crystal; symmetry; system; theory; electron affinity [eV]; expt.
YAlN₂; #33; (010) face, thickness t = 14.0 Å; r2SCAN+D3(BJ)-ATM; 1.49; -
Al5P4Sb; I-4; (100) surface, 17.7 Å film; r2SCAN+rVV10; 4.34; -
La₃AgO₆; #10; (110) face, thickness t = 6.4 Å; HSEsol; 3.59; -
rhombohedral In₂O₃; -; (0001) face, thickness t = 4.9 Å; LAK; 3.99; In2O3 (Ia-3): electron affinity 4.5 eV